compound	symmetry	system	method	remark	result
ferroelectric LiNbO₃	-	interstitial Ag atom (Agᵢ)	hybrid DFT (HSE06)	a lower state may be missing; a less sure level; less sure for a partly filled d or f shell; an unsure finite-size correction; a charge may not be stable; the host's gap is unsure; this method missed its lab check	E(4+/5+) - E_VBM 0.95 eV; E_CBM - E(4+/5+) 4.18 eV
luzonite Ga₀.₇₅Al₀.₂₅As	-	substitutional Hf impurity at the Ga site (Hf_{Ga}), ordered alloy	G₀W₀@r²SCAN + r²SCAN relaxation energies	spin-orbit coupling matters here, and is left out; less sure for a partly filled d or f shell; not converged with the cell's size; not checked against measurements	E(0/+) - E_VBM 1.53 eV
2H-MoSe₂	-	substitutional Bi impurity at the Se site (Bi_{Se})	DD-RSH-CAM	spin-orbit coupling matters here, and is left out; this method missed its lab check	E(-/0) - E_VBM 0.24 eV; E_CBM - E(-/0) 1.14 eV
α-quartz GeO2	#152	Gd-for-Ge substitution	hybrid DFT (HSE06)	the host's gap may be too narrow; not checked against measurements; 4f levels left out	E(+/2+) - E_VBM 1.78 eV; E_CBM - E(+/2+) 3.81 eV; E(-/+) - E_VBM 2.00 eV; E_CBM - E(-/+) 3.59 eV
N_O in amorphous Ga-Zn oxide (Ga:Zn = 5:1)	-	avg. of 4 sites, 2 Ga + 1 Zn around the substituted O position	hybrid DFT (HSE06)	a learned potential made the glass; not checked against measurements, and a related check on crystals missed	E(-/+) - E_VBM 1.89 eV
monoclinic HfO₂	No. 14	W–C complex (W_{Hf}–C_{O}), ground-state structure at each charge state q	DD-r²SCAN	its two charges lie on unlike sites or axes; not checked against measurements	E(2-/-) - E_VBM 5.45 eV; pressure coefficient of the (-1/-2) charge transition level with respect to the valence band edge 19 meV/GPa; pressure derivative of the (-1/-2) level depth below the conduction-band minimum -11 meV/GPa
ordered Mg₀.₅Zn₀.₅Se	No. 115	interstitial P atom (Pᵢ), ordered alloy	DD-RSH-CAM	a lower state may be missing; a charge may not be stable; this method missed its lab check	E(0/+) - E_VBM 1.97 eV; E_CBM - E(0/+) 1.78 eV; E(-/0) - E_VBM 2.14 eV; E_CBM - E(-/0) 1.62 eV
free-standing 2H-MoTe₂ monolayer with an C interstitial inside the layer	-	-	dielectric-dependent range-separated hybrid r²SCAN	a charge is only barely stable; such values missed their lab check	E(+/2+) - E_VBM 0.10 eV; E_CBM - E(+/2+) 1.80 eV; vacuum-aligned ε(+2/+1) -5.29 eV
WO3	P21/c	interstitial Ru	G₀W₀@r²SCAN + r²SCAN relaxation energies	a lower state may be missing; less sure for a partly filled d or f shell; a charge may not be stable; the host's gap is unsure; not converged with the cell's size; not checked against measurements	E(2+/3+) - E_VBM 2.40 eV
ordered Hf₀.₅Zr₀.₅O₂	No. 7	Y–F complex (Y_{Zr}–F_{O}), alloy with ordered site occupancies, energetically preferred defect structure taken separately for each charge	hybrid DFT (HSE06)	not checked against measurements	E(2-/0) - E_VBM 5.44 eV; pressure coefficient of the (0/-2) charge transition level with respect to the valence band edge 12 meV/GPa; pressure derivative of the (0/-2) level depth below the conduction-band minimum -1 meV/GPa
bixbyite Y₂O₃	-	vacancy–Ca complex (Vac_{O}–Ca_{Y}), ground-state structure at each charge state q	DD-r²SCAN	not checked against measurements	E(0/+) - E_VBM 4.08 eV; pressure coefficient of the (+1/0) charge transition level with respect to the valence band edge -7 meV/GPa; pressure derivative of the (+1/0) level depth below the conduction-band minimum 36 meV/GPa
ordered Mg₀.₇₅Cd₀.₂₅Te	No. 215	substitutional Ni impurity at the Cd site (Ni_{Cd}), ordered alloy	r²SCAN+rVV10 with HSE06 band edges	spin-orbit coupling matters here, and is left out; less sure for a partly filled d or f shell; the host's gap may be too narrow; this method missed its lab check	E(0/+) - E_VBM 0.32 eV; E_CBM - E(0/+) 2.43 eV; E(-/0) - E_VBM 1.83 eV; E_CBM - E(-/0) 0.92 eV
4H-SiC	No. 186	F–C complex (F_{C}–C_{Si}), on a hexagonal Si lattice site and a quasi-cubic C lattice site, total spin moment 1 μB in the 0 charge state and 0 μB in the -1 charge state	DD-r²SCAN	-	E(-/0) - E_VBM 3.13 eV; E_CBM - E(-/0) 0.38 eV
ZnSe	-	substitutional Pt impurity at the Zn site (Pt_{Zn})	G₀W₀@r²SCAN + r²SCAN relaxation energies	spin-orbit coupling matters here, and is left out; less sure for a partly filled d or f shell; a charge may not be stable; the host's gap may be too narrow; not converged with the cell's size; not checked against measurements	E(2-/-) - E_VBM 2.38 eV
ordered ZnSe₀.₂₅S₀.₇₅	No. 215	interstitial Si atom (Siᵢ), ordered alloy	r²SCAN with HSE06 band edges	a lower state may be missing; a charge may not be stable; the host's gap may be too narrow	E(2-/-) - E_VBM 2.83 eV; E_CBM - E(2-/-) 0.20 eV
rutile TiO₂	-	O vacancy defect (Vac_{O}), μ_tot(q = +1) = 1 μB, μ_tot(q = 0) = 2 μB	HISS	depends on the cell's size; this method missed its lab check	E(0/+) - E_VBM 3.44 eV; E_CBM - E(0/+) 0.72 eV
rhombohedral LaAlO₃	No. 167	interstitial Cu atom (Cuᵢ)	G₀W₀@r²SCAN + r²SCAN relaxation energies	a lower state may be missing; less sure for a partly filled d or f shell; r2SCAN misplaces the host's 4f levels; the host's gap may be too narrow; not converged with the cell's size; not checked against measurements	E(2+/3+) - E_VBM 0.79 eV; E(+/2+) - E_VBM 2.46 eV
wurtzite AlN	P63mc	Hf on Al's site next to Zn on Al's site, in its lowest form at each charge	hybrid DFT (HSE06)	its two charges lie on unlike sites or axes; not checked against measurements	E(-/0) - E_VBM 5.37 eV; pressure coefficient of the (0/-1) charge transition level with respect to the valence band edge 11 meV/GPa; pressure derivative of the (0/-1) level depth below the conduction-band minimum 33 meV/GPa
baddeleyite (ZrO₂)	-	substitutional Pt impurity at the Zr site (Pt_{Zr}), total magnetic moment 1 μB for q = -1 and 0 μB for q = -2, metastable configuration at q = -1	hybrid DFT (HSE06)	one charge is never the lowest (negative U)	E(2-/-) - E_VBM 2.26 eV; E_CBM - E(2-/-) 3.03 eV
B1 PbS	-	substitutional Si impurity at the S site (Si_{S})	DD-RSH-CAM	spin-orbit coupling matters here, and is left out; this method missed its lab check	E(2-/-) - E_VBM 0.05 eV; E_CBM - E(2-/-) 0.54 eV
fluorite CeO₂	-	interstitial Co atom (Coᵢ)	DD-RSH-CAM	a lower state may be missing; less sure for a partly filled d or f shell; r2SCAN misplaces the host's 4f levels; this method missed its lab check	E(2+/4+) - E_VBM 0.89 eV; E_CBM - E(2+/4+) 4.25 eV; E(+/2+) - E_VBM 4.31 eV; E_CBM - E(+/2+) 0.83 eV
alpha-GeSe	Pnma	Sn on Se's site	hybrid DFT (HSE06)	a charge may not be stable	E(2+/4+) - E_VBM 0.18 eV; E_CBM - E(2+/4+) 1.18 eV
an extra Ni atom in amorphous Y2O3	-	mean over cells' lowest sites	DFT (r2SCAN)	not checked against measurements; a learned potential made the glass	E(2+/3+) - E_VBM 0.40 eV; E(+/2+) - E_VBM 1.76 eV; E(0/+) - E_VBM 2.59 eV
3R-MoS₂	-	substitutional Pd impurity at the Mo site (Pd_{Mo})	r²SCAN+rVV10 with HSE06 band edges	less sure for a partly filled d or f shell; a charge may not be stable; a lower state may be missing	E(2-/-) - E_VBM 1.28 eV; E_CBM - E(2-/-) 0.14 eV
cubic SrTiO3	Pm-3m	Co on Sr's site	DD-RSH-CAM	less sure for a partly filled d or f shell; this method missed its lab check	E(-/0) - E_VBM 3.97 eV; E_CBM - E(-/0) 0.30 eV
amorphous TiO₂ with one added Ag atom	-	average of the lowest-energy sites of the cells	HSE06 on r²SCAN geometries	not checked against measurements; a learned potential made the glass; charge or spin leaves the guest in some cells	E(+/2+) - E_VBM 1.28 eV
Al2SbAs	P-4m2	I on Sb's site, an ordered alloy	r²SCAN+rVV10 with HSE06 band edges	spin-orbit coupling matters here, and is left out; a charge may not be stable	E(+/2+) - E_VBM 1.12 eV; E_CBM - E(+/2+) 0.21 eV; E(0/+) - E_VBM 1.20 eV; E_CBM - E(0/+) 0.14 eV
ZnO	-	vacancy–Ga complex (Vac_{Zn}–Ga_{Zn}), ground-state structure at each charge state q	hybrid DFT (HSE06)	its two charges lie on unlike sites or axes; not checked against measurements	E(-/0) - E_VBM 0.82 eV; pressure coefficient of the (0/-1) charge transition level with respect to the valence band edge -7 meV/GPa; pressure derivative of the (0/-1) level depth below the conduction-band minimum 23 meV/GPa
ordered In₀.₅Al₀.₅P	No. 115	substitutional Mn impurity at the Al site (Mn_{Al})	r²SCAN with HSE06 band edges	less sure for a partly filled d or f shell; this method missed its lab check	E(-/0) - E_VBM 0.63 eV; E_CBM - E(-/0) 1.63 eV
hafnon (HfSiO₄)	-	Si antisite on the Hf site (Si_{Hf}), μ_tot(q = +2) = 2 μB, μ_tot(q = +1) = 1 μB	DD-r²SCAN	the same atoms are lower as another defect	E(+/2+) - E_VBM 1.16 eV; E_CBM - E(+/2+) 7.43 eV
MgAl₂O₄ spinel	-	substitutional vanadium impurity at the Mg site	DD-RSH-CAM	less sure for a partly filled d or f shell; the host's gap may be too wide; this method missed its lab check	E(2+/3+) - E_VBM 2.04 eV; E_CBM - E(2+/3+) 7.19 eV; E(+/2+) - E_VBM 2.75 eV; E_CBM - E(+/2+) 6.49 eV; E(0/+) - E_VBM 6.27 eV; E_CBM - E(0/+) 2.97 eV
ordered Ga₀.₇₅Al₀.₂₅P	No. 215	interstitial Li atom (Liᵢ), ordered alloy	DD-RSH-CAM + a hydrogenic model with r²SCAN's band mass	a lower state may be missing; this method missed its lab check	E(0/+) - E_VBM 2.33 eV; E_CBM - E(0/+) 0.04 eV